Simulation summary

1. Mg2Ge2SbP3 (C2): r²SCAN bulk modulus B 62 GPa